DFT results

Ir3TmB2 (P6/mmm) by r2SCAN, quasi-harmonic to first order -> mean linear thermal expansion at 300 K by r2SCAN 8.9 10⁻⁶/K, mean linear thermal expansion from 300 to 1000 K by r2SCAN 9.8 10⁻⁶/K, mean Grüneisen parameter at 300 K by r2SCAN 2.57, thermal pressure coefficient at 300 K by r2SCAN 7.05 MPa/K, thermal expansion along a at 300 K by r2SCAN 5.4 10⁻⁶/K, thermal expansion along b at 300 K by r2SCAN 5.4 10⁻⁶/K
LaK2ClF4 (P4/mmm) by r2SCAN+rVV10, quasi-harmonic to first order -> mean linear thermal expansion at 300 K by r2SCAN 26.0 10⁻⁶/K, mean Grüneisen parameter at 300 K by r2SCAN 1.44
Nd3Gd(BO3)4 (P1) by r2SCAN, quasi-harmonic to first order -> mean linear thermal expansion at 300 K by r2SCAN 7.8 10⁻⁶/K, mean linear thermal expansion from 300 to 1000 K by r2SCAN 8.8 10⁻⁶/K, mean Grüneisen parameter at 300 K by r2SCAN 0.80, thermal pressure coefficient at 300 K by r2SCAN 1.80 MPa/K
half-Heusler NiYSb by r2SCAN, quasi-harmonic to first order -> mean linear thermal expansion at 300 K by r2SCAN 11.1 10⁻⁶/K, mean linear thermal expansion from 300 to 1000 K by r2SCAN 11.5 10⁻⁶/K, mean Grüneisen parameter at 300 K by r2SCAN 1.73, thermal pressure coefficient at 300 K by r2SCAN 3.22 MPa/K
sulvanite-type copper tantalum sulfide by r2SCAN, quasi-harmonic to first order -> mean linear thermal expansion at 300 K by r2SCAN 14.4 10⁻⁶/K, mean linear thermal expansion from 300 to 1000 K by r2SCAN 15.1 10⁻⁶/K, mean Grüneisen parameter at 300 K by r2SCAN 0.99, thermal pressure coefficient at 300 K by r2SCAN 1.79 MPa/K
rock-salt LaS (Fm-3m) by r2SCAN+rVV10, quasi-harmonic to first order -> mean linear thermal expansion at 300 K by r2SCAN 9.3 10⁻⁶/K, mean linear thermal expansion from 300 to 1000 K by r2SCAN 10.0 10⁻⁶/K, mean Grüneisen parameter at 300 K by r2SCAN 1.54, thermal pressure coefficient at 300 K by r2SCAN 2.39 MPa/K [measured: linear thermal expansion coefficient = 11.5 10⁻⁶/K]
Ru2LaP2 (I4/mmm) by r2SCAN, quasi-harmonic to first order -> mean linear thermal expansion at 300 K by r2SCAN 8.1 10⁻⁶/K, mean linear thermal expansion from 300 to 1000 K by r2SCAN 8.7 10⁻⁶/K, mean Grüneisen parameter at 300 K by r2SCAN 1.29
Ni2PrGe2 (I4/mmm) by r2SCAN, quasi-harmonic to first order -> mean linear thermal expansion at 300 K by r2SCAN 12.5 10⁻⁶/K, mean linear thermal expansion from 300 to 1000 K by r2SCAN 13.0 10⁻⁶/K, mean Grüneisen parameter at 300 K by r2SCAN 1.84, thermal pressure coefficient at 300 K by r2SCAN 4.34 MPa/K
strontium hydride fluoride (P-62m) by r2SCAN, quasi-harmonic to first order -> mean linear thermal expansion at 300 K by r2SCAN 24.8 10⁻⁶/K, mean Grüneisen parameter at 300 K by r2SCAN 2.01
CuIn3P2S2 (P-4m2) by r2SCAN, quasi-harmonic to first order -> mean linear thermal expansion at 300 K by r2SCAN 7.1 10⁻⁶/K, mean linear thermal expansion from 300 to 1000 K by r2SCAN 7.8 10⁻⁶/K, mean Grüneisen parameter at 300 K by r2SCAN 0.90, thermal pressure coefficient at 300 K by r2SCAN 1.45 MPa/K, thermal expansion along a at 300 K by r2SCAN 7.9 10⁻⁶/K, thermal expansion along b at 300 K by r2SCAN 7.9 10⁻⁶/K
epsilon-Ag3Sn (Pmmn) by r2SCAN, quasi-harmonic to first order -> mean linear thermal expansion at 300 K by r2SCAN 23.9 10⁻⁶/K, mean Grüneisen parameter at 300 K by r2SCAN 2.85, thermal pressure coefficient at 300 K by r2SCAN 6.19 MPa/K [measured: linear thermal expansion coefficient = 21 10⁻⁶/K (298 to 333 K)]
Tc4LaCaSi4 (P4/mmm) by r2SCAN, quasi-harmonic to first order -> mean linear thermal expansion at 300 K by r2SCAN 7.2 10⁻⁶/K, mean linear thermal expansion from 300 to 1000 K by r2SCAN 7.8 10⁻⁶/K, mean Grüneisen parameter at 300 K by r2SCAN 1.22, thermal pressure coefficient at 300 K by r2SCAN 2.57 MPa/K